{"formula": "amorphous In-Ga oxide (In:Ga = 2:1)", "case": "O atom (bonded to 2 In and 2 Ga; 2.32 Å from the defect) at an O vacancy (charge +2; the missing O was bonded to 2 In and 2 Ga; nearest metals In at 1.8 Å, Ga at 2.1 Å, In at 2.2 Å, Ga at 2.6 Å and Ga at 3.4 Å)", "xc": "LAK on r2SCAN geometries", "remark": "such values missed their lab check; a learned potential made the glass; includes a lasting rearrangement of the glass", "C_Q(¹⁷O) [MHz]": 1.66}
{"formula": "amorphous Ga2O3", "case": "O atom (bonded to 3 Ga; 3.70 Å from the defect) at interstitial H (charge -1; as a hydroxyl; nearest metals Ga at 2.4 Å, Ga at 2.6 Å, Ga at 2.6 Å, Ga at 2.7 Å and Ga at 2.8 Å)", "xc": "HSE06 on r2SCAN geometries", "remark": "such values missed their lab check; a learned potential made the glass; metals trap two of the electrons; includes a lasting rearrangement of the glass", "C_Q(¹⁷O) [MHz]": 7.73}
{"formula": "amorphous In-Ga-Zn-O (In:Ga:Zn = 2:1:3)", "case": "O atom (bonded to 1 In, 2 Ga and 1 Zn; to 2 Ga and 1 Zn without the defect; 3.96 Å from the defect) at an O vacancy holding two H (charge +2; as one H on metal and a hydroxyl; the missing O was bonded to 3 In and 1 Zn; nearest metals In at 2.0 Å, Zn at 2.3 Å, In at 2.4 Å, In at 2.8 Å and Zn at 2.8 Å)", "xc": "r²SCAN", "remark": "such values missed their lab check; a learned potential made the glass", "C_Q(¹⁷O) [MHz]": 2.88, "electric-field-gradient (EFG) asymmetry η": 0.73}
{"formula": "amorphous In-Ga-Zn-O (In:Ga:Zn = 3:1:2)", "case": "O atom (bonded to 2 In and 2 Zn; 3.54 Å from the defect) at an O vacancy (charge 0; the missing O was bonded to 3 In; nearest metals In at 1.9 Å, In at 1.9 Å, In at 2.3 Å, Zn at 3.5 Å and Zn at 3.5 Å)", "xc": "HSE06 on r2SCAN geometries", "remark": "such values missed their lab check; a learned potential made the glass", "C_Q(¹⁷O) [MHz]": 4.02}
{"formula": "amorphous In-Zn oxide (In:Zn = 1:2)", "case": "O atom (bonded to 2 In and 2 Zn; 3.20 Å from the defect) at an O vacancy with one H 2.9 Å away (charge -1; as H on metal; the missing O was bonded to 4 Zn; the metals nearest to the vacant site are Zn at 1.5 Å, Zn at 1.6 Å, Zn at 1.8 Å, Zn at 2.3 Å and Zn at 3.2 Å)", "xc": "r²SCAN", "remark": "such values missed their lab check; a learned potential made the glass; it may ionize in a larger cell; metals trap two of the electrons, and in HSE06 such forms are almost never as stable as charge +1; the sign means little, as η is near 1", "C_Q(¹⁷O) [MHz]": -2.44, "electric-field-gradient (EFG) asymmetry η": 0.95}
{"formula": "non-crystalline Ga-Zn oxide of metal composition Ga:Zn = 2:1", "case": "O atom (bonded to 2 Ga and 1 Zn; 3.98 Å from the defect) at interstitial H (charge -1; as a hydroxyl; nearest metals Ga at 2.4 Å, Zn at 2.5 Å, Zn at 3.1 Å, Ga at 3.1 Å and Zn at 3.2 Å)", "xc": "HSE06 on r2SCAN geometries", "remark": "such values missed their lab check; a learned potential made the glass; it may ionize in a larger cell; metals trap two of the electrons", "C_Q(¹⁷O) [MHz]": 5.26}
{"formula": "amorphous Ga-Zn oxide (Ga:Zn = 5:1)", "case": "O atom (bonded to 3 Ga; 2.25 Å from the defect) at interstitial H (charge -1; as a hydroxyl; nearest metals Ga at 2.4 Å, Ga at 2.5 Å, Ga at 2.8 Å, Ga at 3.0 Å and Ga at 3.2 Å)", "xc": "r²SCAN", "remark": "such values missed their lab check; a learned potential made the glass; metals trap two of the electrons; includes a lasting rearrangement of the glass", "C_Q(¹⁷O) [MHz]": 4.53, "electric-field-gradient (EFG) asymmetry η": 0.56}
{"formula": "amorphous phase of InGaZnO4 (3 K/ps quench)", "case": "O atom (bonded to 1 In, 1 Ga and 1 Zn at 1.85 to 2.10 Å), no defects, quench #6", "xc": "r²SCAN", "remark": "such values missed their lab check; a learned potential made the glass", "C_Q(¹⁷O) [MHz]": 5.12, "electric-field-gradient (EFG) asymmetry η": 0.33}
{"formula": "amorphous In-Ga-Zn-O (In:Ga:Zn = 4:1:1)", "case": "O atom (bonded to 4 In at 2.16 to 2.41 Å), no defects, quench #5", "xc": "r²SCAN", "remark": "such values missed their lab check; a learned potential made the glass; the sign means little, as η is near 1", "C_Q(¹⁷O) [MHz]": 1.51, "electric-field-gradient (EFG) asymmetry η": 0.95}
{"formula": "amorphous In-Ga oxide (In:Ga = 1:2)", "case": "O atom (bonded to 1 In and 2 Ga; 2.81 Å from the defect) at an O vacancy holding one H (charge -1; as H on metal; the missing O was bonded to 3 Ga; nearest metals Ga at 2.0 Å, Ga at 2.0 Å, Ga at 2.6 Å, In at 3.2 Å and Ga at 3.3 Å)", "xc": "LAK on r2SCAN geometries", "remark": "such values missed their lab check; a learned potential made the glass; metals trap two of the electrons, and in HSE06 such forms are almost never as stable as charge +1", "C_Q(¹⁷O) [MHz]": 5.24}
{"formula": "amorphous In-Ga-Zn oxide (In:Ga:Zn = 1:2:1)", "case": "O atom (bonded to 2 Ga and 2 Zn; 3.38 Å from the defect) at an O vacancy holding two H (charge +2; as one H on metal and a hydroxyl; the missing O was bonded to 2 Ga and 1 Zn; nearest metals Ga at 1.7 Å, Zn at 2.1 Å, Ga at 2.9 Å, Ga at 3.1 Å and Zn at 3.3 Å)", "xc": "r²SCAN", "remark": "such values missed their lab check; a learned potential made the glass; includes a lasting rearrangement of the glass", "C_Q(¹⁷O) [MHz]": 2.21, "electric-field-gradient (EFG) asymmetry η": 0.73}
{"formula": "non-crystalline In-Zn oxide of metal composition In:Zn = 1:1", "case": "O atom (bonded to 1 In and 2 Zn; 1.69 Å from the defect) at interstitial H (charge +1; as a hydroxyl; nearest metals Zn at 2.5 Å, Zn at 2.5 Å, In at 2.6 Å, Zn at 2.9 Å and Zn at 2.9 Å)", "xc": "HSE06 on r2SCAN geometries", "remark": "such values missed their lab check; a learned potential made the glass", "C_Q(¹⁷O) [MHz]": 3.26}
{"formula": "non-crystalline In-Zn oxide of metal composition In:Zn = 2:1", "case": "O atom (bonded to 3 In and 1 Zn; to 2 In and 1 Zn without the defect; 2.67 Å from the defect) at interstitial H (charge -1; as H on metal; nearest metals In at 2.0 Å, In at 2.1 Å, In at 2.8 Å, In at 3.0 Å and Zn at 3.0 Å)", "xc": "r²SCAN", "remark": "such values missed their lab check; a learned potential made the glass; usually not the lowest form at this charge; includes a lasting rearrangement of the glass", "C_Q(¹⁷O) [MHz]": -3.42, "electric-field-gradient (EFG) asymmetry η": 0.83}
{"formula": "non-crystalline In-Ga oxide of metal composition In:Ga = 1:5", "case": "O atom (bonded to 3 Ga at 1.88 to 1.92 Å), no defects, quench #7", "xc": "HSE06 on r2SCAN geometries", "remark": "such values missed their lab check; a learned potential made the glass", "C_Q(¹⁷O) [MHz]": 3.82}
{"formula": "amorphous In-Ga oxide (In:Ga = 1:1)", "case": "O atom (bonded to 2 In and 2 Ga; 2.61 Å from the defect) at an O vacancy (charge 0; the missing O was bonded to 3 In and 1 Ga; nearest metals In at 1.6 Å, In at 2.0 Å, Ga at 2.4 Å, In at 2.4 Å and In at 3.7 Å)", "xc": "HSE06 on r2SCAN geometries", "remark": "such values missed their lab check; a learned potential made the glass", "C_Q(¹⁷O) [MHz]": -3.89}
{"formula": "non-crystalline In-Zn oxide of metal composition In:Zn = 1:5", "case": "O atom (bonded to 4 Zn; 3.63 Å from the defect) at an O vacancy (charge 0; the missing O was bonded to 4 Zn; nearest metals Zn at 1.7 Å, Zn at 1.8 Å, Zn at 1.9 Å, Zn at 2.1 Å and Zn at 3.2 Å)", "xc": "HSE06 on r2SCAN geometries", "remark": "such values missed their lab check; a learned potential made the glass; it may ionize in a larger cell; the sign means little, as η is near 1", "C_Q(¹⁷O) [MHz]": -2.74}
{"formula": "amorphous In-Ga-Zn-O (In:Ga:Zn = 10:1:1)", "case": "O atom (bonded to 3 In; to 4 In without the defect; 3.29 Å from the defect) at an O vacancy (charge +2; the missing O was bonded to 2 In and 1 Zn; nearest metals In at 2.4 Å, Zn at 2.5 Å, In at 2.6 Å, In at 3.3 Å and In at 3.6 Å)", "xc": "r²SCAN", "remark": "such values missed their lab check; a learned potential made the glass; the structure isn't a minimum in HSE06; includes a lasting rearrangement of the glass", "C_Q(¹⁷O) [MHz]": 5.43, "electric-field-gradient (EFG) asymmetry η": 0.31}
{"formula": "amorphous In-Ga-Zn oxide (In:Ga:Zn = 1:3:2)", "case": "O atom (bonded to 1 Ga and 2 Zn; to 1 In, 1 Ga and 2 Zn without the defect; 3.80 Å from the defect) at an O vacancy holding one H (charge -1; as H on metal; the missing O was bonded to 2 In, 1 Ga and 1 Zn; nearest metals Ga at 2.1 Å, In at 2.2 Å, Zn at 2.2 Å, In at 2.4 Å and Zn at 3.2 Å)", "xc": "LAK on r2SCAN geometries", "remark": "such values missed their lab check; a learned potential made the glass; it may ionize in a larger cell; metals trap two of the electrons, and in HSE06 such forms are almost never as stable as charge +1", "C_Q(¹⁷O) [MHz]": 2.17}
{"formula": "amorphous In-Ga-Zn oxide (In:Ga:Zn = 5:1:6)", "case": "O atom (bonded to 1 In, 1 Ga and 2 Zn at 1.93 to 2.25 Å), defect-free, quenched sample 6", "xc": "HSE06 on r2SCAN geometries", "remark": "such values missed their lab check; a learned potential made the glass", "C_Q(¹⁷O) [MHz]": -1.56}
{"formula": "non-crystalline In-Zn oxide of metal composition In:Zn = 5:1", "case": "O atom (bonded to 4 In; 3.18 Å from the defect) at an O vacancy holding one H (charge +1; as H on metal; the missing O was bonded to 1 In and 2 Zn; nearest metals Zn at 1.8 Å, Zn at 1.9 Å, In at 2.0 Å, In at 3.2 Å and In at 3.7 Å)", "xc": "HSE06 on r2SCAN geometries", "remark": "such values missed their lab check; a learned potential made the glass", "C_Q(¹⁷O) [MHz]": -2.22}
{"formula": "non-crystalline In2O3", "case": "O atom (bonded to 4 In; 2.78 Å from the defect) at an O vacancy holding one H (charge +1; as H on metal; the missing O was bonded to 4 In; nearest metals In at 2.2 Å, In at 2.3 Å, In at 2.3 Å, In at 2.6 Å and In at 3.9 Å)", "xc": "LAK on r2SCAN geometries", "remark": "such values missed their lab check; a learned potential made the glass; the sign means little, as η is near 1", "C_Q(¹⁷O) [MHz]": 1.72}
{"formula": "non-crystalline Ga-Zn oxide of metal composition Ga:Zn = 1:5", "case": "O atom (bonded to 4 Zn; 3.47 Å from the defect) at interstitial H (charge -1; as H on metal; nearest metals Zn at 1.7 Å, Zn at 1.7 Å, Ga at 2.9 Å, Zn at 3.2 Å and Zn at 3.2 Å)", "xc": "LAK on r2SCAN geometries", "remark": "such values missed their lab check; a learned potential made the glass; usually not the lowest form at this charge", "C_Q(¹⁷O) [MHz]": -1.62}
{"formula": "amorphous In-Ga-Zn-O (In:Ga:Zn = 3:1:1)", "case": "O atom (bonded to 1 In, 1 Ga and 1 Zn at 1.86 to 2.19 Å), no defects, quench #8", "xc": "HSE06 on r2SCAN geometries", "remark": "such values missed their lab check; a learned potential made the glass", "C_Q(¹⁷O) [MHz]": 5.11}
{"formula": "non-crystalline Ga-Zn oxide of metal composition Ga:Zn = 1:1", "case": "O atom (bonded to 2 Ga and 2 Zn; 3.55 Å from the defect) at interstitial H (charge -1; as a hydroxyl; nearest metals Zn at 2.6 Å, Ga at 2.6 Å, Zn at 2.7 Å, Zn at 2.8 Å and Ga at 2.9 Å)", "xc": "r²SCAN", "remark": "such values missed their lab check; a learned potential made the glass; metals trap two of the electrons; the sign means little, as η is near 1", "C_Q(¹⁷O) [MHz]": -2.56, "electric-field-gradient (EFG) asymmetry η": 0.90}